Calculated properties

AuAg₄Zn₄ in I4/mmm | r2SCAN meta-GGA | density of states within about 0.2 eV of the Fermi level 0.265 states/eV per atom
SrZnGa2 in Cmcm, (001) surface, 10.1 Å film | BEEF-vdW | density of states within about 0.2 eV of the Fermi level 0.708 states/eV per atom
PtAuAg₂(010) surface in C2/m, film 4.2 angstroms in thickness | HSE06 hybrid DFT (remark: doubtful) | density of states within about 0.2 eV of the Fermi level 0.296 states/eV per atom
TiV3 in Cmcm, (001) surface, 10.5 Å film | MVS | density of states within about 0.2 eV of the Fermi level 1.383 states/eV per atom
Pd₄Ni₅(100) surface in I4/mmm, film 7.8 angstroms in thickness | r2SCAN meta-GGA | density of states within about 0.2 eV of the Fermi level 0.824 states/eV per atom | spin polarisation near the Fermi level -66.11 % | largest spin moment on one atom 1.030 μB
NiAgCu₂In₂(112̄0) surface in P3m1, film 4.4 angstroms in thickness | DFT (PBEsol) (remark: doubtful) | density of states within about 0.2 eV of the Fermi level 0.438 states/eV per atom
Ti₂ZrMoTe₈ in P2/m, nanosheet, 2-layer | r²SCAN+rVV10 (remark: not the ground state) | density of states within about 0.2 eV of the Fermi level 0.325 states/eV per atom | largest spin moment on one atom 1.876 μB
Y4IrAg3 in P4/mmm, (110) surface, 9.9 Å film | r2SCAN meta-GGA | density of states within about 0.2 eV of the Fermi level 0.720 states/eV per atom
Ag₄Cu(100) surface in P4/nmm, film 11.4 angstroms in thickness | DFT (PBEsol) | density of states within about 0.2 eV of the Fermi level 0.313 states/eV per atom
CuAu5Sn4 in I4 | r²SCAN+SOC | density of states within about 0.2 eV of the Fermi level 0.401 states/eV per atom
Gd₂B₃C₂ in Cmmm | DFT (PBEsol) | density of states within about 0.2 eV of the Fermi level 0.327 states/eV per atom | spin polarisation near the Fermi level -6.04 % | largest spin moment on one atom 6.924 μB
Y₆PdBi₂(101̄0) surface in P6̄2m, film 14.5 angstroms in thickness | r2SCAN meta-GGA | density of states within about 0.2 eV of the Fermi level 1.130 states/eV per atom
ScZr₂Fe, (001) slab, roughly 8 angstroms thick, using the ordered phase's crystallographic axes | SOGGA | density of states within about 0.2 eV of the Fermi level 1.407 states/eV per atom
Ni2GaSi in P4/mmm, (110) surface, 3.9 Å film | DFT (PBEsol) | density of states within about 0.2 eV of the Fermi level 0.417 states/eV per atom
Ca₂W₂N₅ in C2/m | DFT (PBEsol) | density of states within about 0.2 eV of the Fermi level 0.188 states/eV per atom | shear modulus (Hill average) 52.16 GPa | Young's modulus (Hill average) 138.4 GPa | Poisson's ratio (Hill average) 0.327 | longitudinal speed of sound in a polycrystal 5.513 km/s | transverse speed of sound in a polycrystal 2.798 km/s
rhombohedral trinickel diselenide(0001) surface, film 9.5 angstroms in thickness | r2SCAN meta-GGA | density of states within about 0.2 eV of the Fermi level 0.823 states/eV per atom
Mn₃Fe₃Co(112̄0) surface in R3m, film 4.9 angstroms in thickness | r2SCAN meta-GGA (remark: not the ground state) | density of states within about 0.2 eV of the Fermi level 0.687 states/eV per atom | spin polarisation near the Fermi level -47.93 % | largest spin moment on one atom 4.199 μB
LaIrAl2 in Cmcm, (001) surface, 14.6 Å film | EV93 | density of states within about 0.2 eV of the Fermi level 0.639 states/eV per atom
Co2AgCu in I4/mmm | DFT-LDA | density of states within about 0.2 eV of the Fermi level 1.282 states/eV per atom | mean Fermi velocity 2.423 10⁵ m/s | spin polarisation near the Fermi level -74.97 % | largest spin moment on one atom 1.674 μB
PtAu₄Ag₄(001) surface in I4/mmm, film 6.2 angstroms in thickness | HSE06 hybrid DFT (remark: doubtful: the k-mesh, or the interpolation on it, may be too coarse) | density of states within about 0.2 eV of the Fermi level 0.281 states/eV per atom
Hf₂CN(110) surface in P4/nmm, film 6.8 angstroms in thickness | r²SCAN+SOC | density of states within about 0.2 eV of the Fermi level 0.201 states/eV per atom
Ti₃TaRu₂(110) surface in P4/mmm, film 4.3 angstroms in thickness | r²SCAN+SOC | density of states within about 0.2 eV of the Fermi level 0.948 states/eV per atom
ScAgCuIn(110) surface in F4̄3m, film 11.5 angstroms in thickness | AM05 | density of states within about 0.2 eV of the Fermi level 0.554 states/eV per atom
ruthenium diboride, (110) slab, film thickness ~7 Å | HSE06 hybrid DFT | density of states within about 0.2 eV of the Fermi level 0.210 states/eV per atom
CrB-type strontium monogermanide | vdW-DF3-opt2 | density of states within about 0.2 eV of the Fermi level 0.381 states/eV per atom | mean Fermi velocity 4.303 10⁵ m/s
TiHfNbC₃(110) surface in I4mm, film 4.5 angstroms in thickness | DFT (PBEsol) | density of states within about 0.2 eV of the Fermi level 0.315 states/eV per atom
Sc3Co2Pd in P4/mmm | PBEsol+SOC | density of states within about 0.2 eV of the Fermi level 0.492 states/eV per atom | largest spin moment on one atom 0.668 μB | largest orbital moment on one atom, in size 0.035 μB
Zr₂AlC(112̄0) surface in R3̄m, film 6.6 angstroms in thickness | DFT-LDA | density of states within about 0.2 eV of the Fermi level 0.803 states/eV per atom
Pd₂Au₃Sn₂(001) surface in C2/m, film 7.7 angstroms in thickness | vdW-DF3-opt2 | density of states within about 0.2 eV of the Fermi level 0.407 states/eV per atom
RuNi(112̄0) surface in P3m1, film 3.9 angstroms in thickness | DFT (PBEsol) | density of states within about 0.2 eV of the Fermi level 1.736 states/eV per atom | spin polarisation near the Fermi level -18.20 % | largest spin moment on one atom 0.681 μB
Cu₂AsCl in P3m1 | DFT (PBEsol) | density of states within about 0.2 eV of the Fermi level 0.386 states/eV per atom | mean Fermi velocity 4.838 10⁵ m/s
Sc₄S(101̄1) surface in R3̄m, film 11.7 angstroms in thickness | r²SCAN-L | density of states within about 0.2 eV of the Fermi level 1.196 states/eV per atom